Calculated properties

SiO2 on Si(001) (model 2), Si atom (bonded to 4 O at 1.60 to 1.63 Å; 5.7 Å into the amorphous SiO2 from the interface) in a stack by PBEsol ΔSCF on HSE06 geometries (remark: atoms' shifts narrowly missed their lab check; one small model of the interface; the frozen core made Si's shifts 12% too large in test molecules; includes this model's interface dipole) → core-level Si 2p binding-energy shift (relative to the mean line inside the Si) 3.90 eV, initial-state part of the Si 2p shift (relative to the mean line inside the Si) 1.51 eV, final-state (screening) part of the Si 2p shift (relative to the mean line inside the Si) 2.39 eV
SiO2/4H-SiC(11-20) stack, Si atom (bonded to 3 O at 1.62 to 1.65 Å and 1 C at 1.84 Å; 0.6 Å into the amorphous SiO2 from the interface) in a stack by PBEsol ΔSCF on HSE06 geometries (remark: atoms' shifts narrowly missed their lab check; one small model of the interface; the frozen core made Si's shifts 12% too large in test molecules; includes this model's interface dipole) → core-level Si 2p binding-energy shift (relative to the mean line inside the 4H-SiC) 1.58 eV, initial-state part of the Si 2p shift (relative to the mean line inside the 4H-SiC) 0.78 eV, final-state (screening) part of the Si 2p shift (relative to the mean line inside the 4H-SiC) 0.80 eV
c-Si, defect pair of a substitutional S impurity and a substitutional Sn impurity, charge 0, atom: Si with 3 Si at 2.33 to 2.34 Å and 1 S at 2.43 Å, 2.4 Å from the defect by HSE06 ΔSCF on r²SCAN geometries (remark: such values missed their lab check; one k-point can split like atoms by about 0.3 eV; the frozen core may make Si's shifts 10 to 20% too large) → core-level Si 2p binding-energy shift (relative to the perfect crystal) -0.03 eV